First-principles data

Compound & Symmetry & System & Theory & Electron affinity [eV] \\
\hline
ScHO2 & Cmc2_1 & 2D form, 1-layer & HSE06 & 0.9 \\